Computed values

| formula | system | method | result |
|---|---|---|---|
| aqueous [Y(SO4)(OH)(H2O)6] | dodecahedral, singlet, ligand bound by 1 sulfuryl O; ligand, in any protonation state: sulfate | B3LYP-D4/C-PCM with no outer waters | O-H bond length of the most positive H 0.970 Å; zero-point energy 458.0 kJ/mol; coordination number of Y 8 |
| aqueous-phase [Cr(C2H7O7P2)(H2O)5]2+ | octahedral, quartet, ligand bound by 1 phosphoryl O, protonated at alcohol O and phosphoryl O ×3; ligand, in any protonation state: 1-hydroxyethane-1,1-diphosphonate | B3LYP-D4/C-PCM with no outer waters | O-H bond length of the most positive H 0.973 Å; zero-point energy 649.5 kJ/mol; coordination number of Cr 6 |
| aqueous [Mn(H3SiO4)2(H2O)4] | octahedral, sextet, ligand bound by 2 O, protonated at O ×6; ligand, in any protonation state: silicate | B3LYP-D4/C-PCM with no outer waters | O-H bond length of the most positive H 0.971 Å; zero-point energy 505.2 kJ/mol; coordination number of Mn 6 |
| [VO(C4H4O6)(OH)(H2O)2] dissolved in water | distorted octahedral, singlet, ligand bound by 1 alcohol O and 1 carboxyl O, protonated at alcohol O and carboxyl O; ligand, in any protonation state: L-tartrate | B3LYP-D4/C-PCM with no outer waters | O-H bond length of the most positive H 0.973 Å; zero-point energy 420.2 kJ/mol; coordination number of V 6 |
| aqueous [WO2(C2HO4)(C2O4)(OH)]²⁻ ion | distorted octahedral, singlet, ligand bound by 3 carboxyl O, protonated at carboxyl O; ligand, in any protonation state: oxalate | B3LYP-D4/C-PCM with no outer waters | O-H bond length of the most positive H 0.982 Å; zero-point energy 220.7 kJ/mol; coordination number of W 6 |
| [Sn(C2H3O2)2(OH)2(H2O)2] dissolved in water | octahedral, singlet, ligand bound by 2 carboxyl O; ligand, in any protonation state: acetate | B3LYP-D4/C-PCM with no outer waters | O-H bond length of the most positive H 0.974 Å; zero-point energy 466.2 kJ/mol; coordination number of Sn 6 |
| VO(C2HO4)(C2H2O4)(OH)(H2O)2⁺ (aq) | distorted octahedral, singlet, ligand bound by 2 carboxyl O, protonated at carboxyl O ×3; ligand, in any protonation state: oxalate | B3LYP-D4/C-PCM with no outer waters | O-H bond length of the most positive H 0.974 Å; zero-point energy 411.8 kJ/mol; coordination number of V 6 |
| [Ta(C5H8NO4)(OH)4(H2O)] dissolved in water | octahedral, singlet, ligand bound by 1 carboxyl O, protonated at amine N; ligand, in any protonation state: L-glutamate | B3LYP-D4/C-PCM with no outer waters | O-H bond length of the most positive H 0.971 Å; zero-point energy 572.9 kJ/mol; coordination number of Ta 6 |
| aqueous [Te(C4H2O6)(OH)4]²⁻ ion | octahedral, singlet, ligand bound by 2 alcohol O; ligand, in any protonation state: L-tartrate | B3LYP-D4/C-PCM with no outer waters | O-H bond length of the most positive H 0.975 Å; zero-point energy 323.5 kJ/mol; coordination number of Te 6 |
| aqueous [Ir(C2O4)(H2O)4]⁺ | octahedral, singlet, ligand bound by 2 carboxyl O; ligand, in any protonation state: oxalate | B3LYP-D4/C-PCM with no outer waters | O-H bond length of the most positive H 0.974 Å; zero-point energy 342.6 kJ/mol; coordination number of Ir 6 |
| aqueous [Co(C8H4O4)(H2O)5] | octahedral, quartet, ligand bound by 1 carboxyl O; ligand, in any protonation state: phthalate | B3LYP-D4/C-PCM with no outer waters | O-H bond length of the most positive H 0.971 Å; zero-point energy 604.9 kJ/mol; coordination number of Co 6 |
| aqueous-phase [Hf(C4H4O5)(H2O)5]2+ | dodecahedral, singlet, ligand bound by 1 alcohol O and 2 carboxyl O, protonated at carboxyl O; ligand, in any protonation state: L-malate | B3LYP-D4/C-PCM with no outer waters | O-H bond length of the most positive H 0.971 Å; zero-point energy 560.3 kJ/mol; coordination number of Hf 8 |
| aqueous-phase [Ce(C4H5O6)(H2O)6]2+ | square antiprismatic, doublet, ligand bound by 1 alcohol OH and 1 carboxyl O, protonated at alcohol O, carboxyl O and coordinated alcohol O; ligand, in any protonation state: L-tartrate | B3LYP-D4/C-PCM with no outer waters | O-H bond length of the most positive H 0.970 Å; zero-point energy 643.7 kJ/mol; coordination number of Ce 8 |
| Cu(C6H8N3O2)(H2O)4⁺ (aq) | octahedral, doublet, ligand bound by 1 amine N and 1 ring N, protonated at ring N; ligand, in any protonation state: L-histidinate | B3LYP-D4/C-PCM with no outer waters | O-H bond length of the most positive H 0.971 Å; zero-point energy 655.9 kJ/mol; coordination number of Cu 6 |
| aqueous [Ce(C10H12N2O8)(OH)]²⁻ ion | roughly pentagonal bipyramidal, doublet, ligand bound by 2 amine N and 4 carboxyl O; ligand, in any protonation state: ethylenediaminetetraacetate | B3LYP-D4/C-PCM with no outer waters | O-H bond length of the most positive H 0.966 Å; zero-point energy 645.3 kJ/mol; coordination number of Ce 7 |
| aqueous [VO2(C2H5NO2)2(H2O)]⁺ | trigonal bipyramidal, singlet, ligand bound by 2 carboxyl O, protonated at amine N ×2; ligand, in any protonation state: glycinate | B3LYP-D4/C-PCM with no outer waters | O-H bond length of the most positive H 0.971 Å; zero-point energy 523.1 kJ/mol; coordination number of V 5 |
| [Co(C5H7NO4)(H2O)3] dissolved in water | octahedral, quartet, ligand bound by 1 amine N and 2 carboxyl O; ligand, in any protonation state: L-glutamate | B3LYP-D4/C-PCM with no outer waters | O-H bond length of the most positive H 0.971 Å; zero-point energy 533.2 kJ/mol; coordination number of Co 6 |
| aqueous-phase [Hf(C6H5O)(OH)(H2O)6]2+ | dodecahedral, singlet, ligand bound by 1 phenolic O; ligand, in any protonation state: phenolate | B3LYP-D4/C-PCM with no outer waters | O-H bond length of the most positive H 0.971 Å; zero-point energy 673.7 kJ/mol; coordination number of Hf 8 |
| aqueous [Ca(C10H12N2O8)(H2O)2]²⁻ ion | dodecahedral, singlet, ligand bound by 2 amine N and 4 carboxyl O; ligand, in any protonation state: ethylenediaminetetraacetate | B3LYP-D4/C-PCM with no outer waters | O-H bond length of the most positive H 0.970 Å; zero-point energy 743.1 kJ/mol; coordination number of Ca 8 |
| aqueous [Cu(C4H4O4)(H2O)]⁻ | distorted T-shaped, singlet, ligand bound by 2 carboxyl O; ligand, in any protonation state: succinate | B3LYP-D4/C-PCM with no outer waters | O-H bond length of the most positive H 0.971 Å; zero-point energy 278.6 kJ/mol; coordination number of Cu 3 |
| [Ba(C2H3O2)(OH)(H2O)4] dissolved in water | roughly capped trigonal prismatic, singlet, ligand bound by 2 carboxyl O; ligand, in any protonation state: acetate | B3LYP-D4/C-PCM with no outer waters | O-H bond length of the most positive H 0.970 Å; zero-point energy 403.2 kJ/mol; coordination number of Ba 7 |
| [NbO(C3H2O4)(C3H3O4)(H2O)2] dissolved in water | distorted pentagonal bipyramidal, singlet, ligand bound by 4 carboxyl O, protonated at carboxyl O; ligand, in any protonation state: malonate | B3LYP-D4/C-PCM with no outer waters | O-H bond length of the most positive H 0.973 Å; zero-point energy 458.1 kJ/mol; coordination number of Nb 7 |
| [Sn(C6H5O7)(OH)2(H2O)]− in water | octahedral, singlet, ligand bound by 1 alcohol O and 2 carboxyl O, protonated at carboxyl O; ligand, in any protonation state: citrate | B3LYP-D4/C-PCM with no outer waters | O-H bond length of the most positive H 0.974 Å; zero-point energy 444.2 kJ/mol; coordination number of Sn 6 |
| [Pb(H2PO4)2(H2O)3] dissolved in water | roughly square pyramidal, singlet, ligand bound by 2 phosphoryl O, protonated at phosphoryl O ×4; ligand, in any protonation state: phosphate | B3LYP-D4/C-PCM with no outer waters | O-H bond length of the most positive H 0.973 Å; zero-point energy 394.0 kJ/mol; coordination number of Pb 5 |